First-principles data

We ran GGA-PBEsol on orthorhombic HfZr2TiO8 in C222 (-0.8% uniaxial strain along [001]) and found that its a-axis lattice constant is 5.581 Å, its lattice parameter b is 10.42 Å, its cell parameter along the c axis is 5.520 Å, its crystallographic density D_x is 5.553 g cm⁻³, its average nearest-neighbor distance ⟨d_NN⟩ is 2.003 Å and its shortest center-to-vertex distance in the Zr coordination polyhedron is 2.029 Å.
We ran GGA-PBE on trigonal Ti3Ta5C4 in P3m1 and found that its average volume per atom is 13 A^3/atom.
We ran r²SCAN on tetragonal SrZn2Ge2 in I4/mmm (+2% uniaxial strain along [100], other dimensions held) and found that its average nearest-neighbor distance ⟨d_NN⟩ is 2.728 Å, its shortest center-to-vertex distance in the Zn coordination polyhedron is 2.582 Å and its maximum first-shell bond length around zinc is 2.616 Å.
We ran MACE-MPA-0 (machine-learned potential) on Ba4TeSe3 in Pm-3m and found that its average volume per atom is 39 A^3/atom.